| formula | space group | case | method | result | experiment |
|---|---|---|---|---|---|
| GeBiSbTe₄ | I-4m2 | - | DFT-PBEsol | unit-cell parameter a 6.077 Å; unit-cell edge length c 12.04 Å; ρ_calc 6.826 g/cc; average distance from each atom to its closest neighbor 2.984 Å | - |
| cubic BAs | - | - | DFT-PBEsol | unit-cell parameter a 4.781 Å; ρ_calc 5.212 g/cc; average distance from each atom to its closest neighbor 2.070 Å | a = 4.77 Å (zincblende), density = 5.22 g/cm³ |
| FeCoNi | I4mm | at 12 GPa | DFT-PBE | unit-cell parameter a 2.445 Å; unit-cell edge length c 10.61 Å; ρ_calc 9.084 g/cc; average distance from each atom to its closest neighbor 2.444 Å; shortest bond length from Fe to its first coordination sphere 2.445 Å; d_max from Fe to its first coordination shell 2.490 Å | - |
| LaLuAl₂O₆ | I-42m | at 6 GPa | DFT-PBE | unit-cell parameter a 5.246 Å; unit-cell edge length c 7.526 Å; ρ_calc 7.438 g/cc; average distance from each atom to its closest neighbor 1.989 Å; shortest bond length from O to its first coordination sphere 1.882 Å; d_max from O to its first coordination shell 1.901 Å | - |
| MoSi₂C₃ | P3m1 | +0.5% biaxial strain in the (0001) plane | DFT-PBEsol | unit-cell parameter a 3.103 Å; unit-cell edge length c 16.13 Å; ρ_calc 4.648 g/cc; average distance from each atom to its closest neighbor 1.916 Å; shortest bond length from Si to its first coordination sphere 1.873 Å; d_max from Si to its first coordination shell 1.954 Å | - |
| Tl₄PbTe₃ | I4/mcm | +2.25% biaxial strain in the (001) plane | DFT (r2SCAN) | unit-cell parameter a 9.162 Å; unit-cell edge length c 13.08 Å; ρ_calc 8.517 g/cc; average distance from each atom to its closest neighbor 3.218 Å; shortest bond length from Tl to its first coordination sphere 3.200 Å; d_max from Tl to its first coordination shell 3.787 Å | unstrained Tl4PbTe3 (tetragonal, I4/mcm): a = 8.84, c = 13.06 Å, density = 9.07 g/cm³ (experimental density) |
| Al₃AsSb₂ | I-4m2 | - | DFT (r2SCAN) | unit-cell parameter a 4.257 Å; unit-cell edge length c 18.02 Å; ρ_calc 4.062 g/cc; average distance from each atom to its closest neighbor 2.584 Å | - |
| perovskite SrTaNO₂ | - | - | DFT-PBEsol | unit-cell parameter a 5.585 Å; unit-cell edge length c 8.193 Å; ρ_calc 8.175 g/cc; average distance from each atom to its closest neighbor 2.135 Å; shortest interatomic distance involving Ta 2.017 Å | a = 5.702, c = 8.054 Å (tetragonal perovskite) |
| OsRuB₄ | Pmm2 | -1% biaxial strain in the (001) plane | DFT-PBEsol | unit-cell parameter a 2.828 Å; lattice constant b 4.602 Å; unit-cell edge length c 4.057 Å; ρ_calc 10.52 g/cc; average distance from each atom to its closest neighbor 1.916 Å; shortest bond length from Ru to its first coordination sphere 2.162 Å | - |
| La₂AuZn | P4/mmm | +1.6% biaxial strain in the (001) plane | DFT-PBE | unit-cell parameter a 3.855 Å; unit-cell edge length c 7.343 Å; ρ_calc 8.219 g/cc; average distance from each atom to its closest neighbor 3.285 Å; shortest bond length from Zn to its first coordination sphere 3.284 Å; d_max from Zn to its first coordination shell 3.284 Å | - |
| Ga2AlAs3 | P3m1 | - | DFT-PBEsol | unit-cell parameter a 4.010 Å; unit-cell edge length c 9.815 Å; ρ_calc 4.752 g/cc; average distance from each atom to its closest neighbor 2.453 Å | - |
| Ga₅AlP₄As₂ | Cm | - | DFT-PBEsol | unit-cell parameter a 6.752 Å; lattice constant b 11.70 Å; unit-cell edge length c 6.754 Å; ρ_calc 4.286 g/cc; average distance from each atom to its closest neighbor 2.369 Å; lattice angle β of the conventional cell 109.4 deg | - |
| W₄S₅Te₃ | Pm | at 2 GPa | PBE+D3(BJ) | unit-cell parameter a 5.618 Å; lattice constant b 3.253 Å; unit-cell edge length c 12.62 Å; ρ_calc 9.202 g/cc; average distance from each atom to its closest neighbor 2.482 Å; shortest bond length from W to its first coordination sphere 2.386 Å | - |
| Mn₃Fe₅ | Cmm2 | at 12 GPa | DFT-PBEsol | unit-cell parameter a 2.727 Å; lattice constant b 3.853 Å; unit-cell edge length c 15.59 Å; ρ_calc 9.006 g/cc; average distance from each atom to its closest neighbor 2.355 Å; shortest bond length from Fe to its first coordination sphere 2.360 Å | - |
| In₂GaAlP₄ | P3m1 | P3m1 order with 20% unlike pairs | DFT-PBE | unit-cell parameter a 4.039 Å; unit-cell edge length c 13.33 Å; ρ_calc 3.969 g/cc; average distance from each atom to its closest neighbor 2.448 Å | - |
| GdAu₂ | P6/mmm | at 3 GPa | DFT-PBEsol | unit-cell parameter a 4.674 Å; unit-cell edge length c 3.238 Å; ρ_calc 14.94 g/cc; average distance from each atom to its closest neighbor 2.848 Å; average nearest-neighbor distance at the 14-coordinate Gd site 3.160 Å | - |